Compound  Case  Theory  Remark  Result
tin-doped rocksalt ZnO, dopant site fraction 4.17%, compensating cation-vacancy site fraction 4.17%  zero stress, one Zn44Sn2O48 special quasirandom structure (SQS)  DFT (LDA)  not checked against measurements  lattice constant a 4.227 Å
Fe-substituted AlN in the layered hexagonal phase, kept flat, with Fe at 8.33% cation-site occupancy  zero stress, one Al44Fe4N48 special quasirandom structure (SQS)  DFT (LDA)  not checked against measurements  lattice constant a 3.289 Å; lattice parameter c 4.082 Å
coherent, periodic (111) multilayer of perovskite-phase CaTiO3 and CaZrO3  2/2 period, free-standing, monoclinic Pc, apc ≤ bpc ≤ cpc  DFT (PBEsol)  not checked against measurements  a 3.891 Å; b 3.906 Å; c 3.906 Å; volume per formula unit 59.32 Å^3; average bond angle at the anions bridging octahedra 149.0 degrees; maximum lattice angle deviation from 90° 1.6 degrees
zinc blende AlN with Be on 25% of the cation sites and Si on 25% of the cation sites  stress-free, one quasi-random Al24Be12Si12N48 cell  r2SCAN+rVV10  not checked against measurements  lattice constant a 4.223 Å
layered hexagonal phase of Al0.67Sc0.33N containing zinc at 8.33% and hafnium at 8.33% of the cation sites, constrained to stay flat  zero stress, one Al24Sc16Hf4Zn4N48 special quasirandom structure (SQS)  DFT (r2SCAN)  not checked against measurements  lattice constant a 3.482 Å; lattice parameter c 4.381 Å
rs-AlN with 8.33 cation% Li and 8.33 cation% P  zero stress, one Al40Li4P4N48 special quasirandom structure (SQS)  DFT (LDA)  not checked against measurements  lattice constant a 3.998 Å
layered hexagonal phase of AlN containing beryllium at 16.7% and tin at 16.7% of the cation sites, constrained to stay flat  zero stress, one Al32Be8Sn8N48 special quasirandom structure (SQS)  DFT (LDA)  not checked against measurements  lattice constant a 3.259 Å; lattice parameter c 4.385 Å
layered hexagonal phase of Al0.75Sc0.25N containing magnesium at 2.08% and zirconium at 2.08% of the cation sites, constrained to stay flat  zero stress, one Al34Sc12ZrMgN48 special quasirandom structure (SQS)  DFT (PBEsol)  not checked against measurements  lattice constant a 3.414 Å; lattice parameter c 4.268 Å